Calculations on a short-circuited Mo(110)/ZrO2(001)/Mo(110) capacitor with a polar Pca2_1 film (8 cation planes thick, bcc Mo strained to fit the film, abrupt single-domain model, polarization counted from cubic fluorite, polarized from bottom to top, with one O moved from the film's outermost layer into the electrode at the bottom interface, one per 80 Å², neutral cell) with r2SCAN+rVV10 (remark: this method missed its lab check) yield an energy to move that O into the electrode of 2.94 eV.
Calculations on a shorted capacitor of polar (Pca21) HfO2 (001) between O-ended RuO2(100) electrodes (8 cation planes thick, rutile RuO2 strained to fit the film, abrupt single-domain model, polarization counted from cubic fluorite, polarized from bottom to top, with one O moved from the film's outermost layer into the electrode at the bottom interface, one per 79 Å², neutral cell) with spin-polarized r2SCAN+rVV10 on geometries relaxed without spin (remark: the same calculation in r2SCAN+rVV10 missed its lab check; an electrode reconstructed) yield an energy to move that O into the electrode of 3.95 eV.